Calculated properties

- ordered NiAlGe0.5Si0.5 (#62), compare: mixture: RPBE E_g (RPBE) 0.00 eV
- Li2AuTaTe4 (#111), compare: mixture: RPBE E_g (RPBE) 1.39 eV